Simulation summary

interstitial B at the Σ9 (221)[1-10] symmetric tilt grain boundary in CsCl-type NiAl, one B atom per 0.25 nm² of boundary, pulled along its normal at 0 K with the lateral lattice held, 56-site bicrystal 4.0 Å across at its narrowest with boundaries 14 Å apart by RPBE (remark: not checked against measurements; a lower structure of the boundary may exist; the boundary with B gave way in part first, so it may depend much on the loading steps) → change in the ideal tensile strength from the clean boundary's -12.4 %
substitutional S at the Σ9 (221)[1-10] symmetric tilt grain boundary of fcc Cu, boundary decorated with one S atom per 0.39 nm², elongated along its normal at 0 K with the cross-section held fixed, bicrystal cell of 80 sites, smallest width 5.1 Å, interboundary distance 12 Å by DFT (r2SCAN) (remark: not checked against measurements) → change in the ideal tensile strength from the clean boundary's -22.3 %